First-principles data

[r2SCAN+rVV10] TiMo3 (Fm-3m): calculated VBM–CBM gap = 0.00 eV
[r2SCAN+SOC] Pd2CuSn (Pmmm), at 4 GPa: calculated VBM–CBM gap = 0.00 eV